Simulation summary

[r2SCAN] barium manganese tantalum oxide (Ba2MnTaO6) (P42/mmc): maximum local magnetic moment = 3.44 Bohr magnetons, saturation magnetic polarisation J_s = 0.35 T, Fermi-level spin polarization magnitude = 100 %, E(lowest non-FM order) − E(FM) = 28 meV per magnetic atom